DFT results

compound & symmetry & method & result \\
\hline
Sr2N & P-3m1 & r2SCAN, for its lowest face & E_surf 0.40 J/m2; workfunction ϕ 3.33 eV \\
layered α-LiAlO2 & - & r2SCAN, for its lowest face & E_surf 1.12 J/m2; ionization potential of the surface 6.19 eV \\